formula  symmetry  case  theory  remark  energy of formation [eV]
GaAl5As5Sb  P3m1  neutral As-on-Al antisite (site 1 of 5), 48-atom cell, from the pure elements  MACE-MPA-0 (machine-learned potential)  -  1.9
Al3CuAg2W2  P4mm  neutral copper antisite on the silver site (Cu_{Ag}), 32-atom cell, from the pure elements  rMS-RPBEl  doubtful: it includes the strain energy of another functional's geometry  -0.4
WSSe  Pnnm  neutral W vacancy, 24-atom cell, from the pure elements  rev-vdW-DF2  -  4.9
LiInRh4O8  F-43m  neutral F interstitial, 28-atom cell, from the pure elements  mBEEF  doubtful: it includes the strain energy of another functional's geometry  -0.8
Sn2Al3RuY3  P31m  neutral tin vacancy defect (Vac_{Sn}), 27-atom cell, from the pure elements  r2SCAN  -  2.5
SrLi2SiO4  I-42m  neutral lithium vacancy defect (Vac_{Li}), 32-atom cell, from the pure elements  r2SCAN  -  4.8
MnCO3  P2/c  neutral carbon vacancy defect (Vac_{C}), 40-atom cell, from the pure elements  r2SCAN+rVV10  not the ground state  5.3
PdSr2Ba6  Fm-3m  neutral strontium vacancy defect (Vac_{Sr}), 36-atom cell, from the pure elements  PET-OMat-S+D3(BJ) (machine-learned potential)  -  0.7
Yb4Rh7Ge6  Im-3m  neutral Rh vacancy (4-fold site), 34-atom cell, from the pure elements  PBEsol  doubtful  1.8
Ir12TiHf3  P4/mmm  neutral iridium vacancy defect (Vac_{Ir}) (site 1 of 5), 32-atom cell, from the pure elements  TM  doubtful: it includes the strain energy of another functional's geometry  3.5
TlGaF6  R-3  neutral F vacancy, 32-atom cell, from the pure elements  HSE06  doubtful: it includes the strain energy of another functional's geometry  3.3
NbTa2TiC4  P4/mmm  neutral titanium antisite on the tantalum site (Ti_{Ta}), 32-atom cell, from the pure elements  r2SCAN+SOC  -  -0.7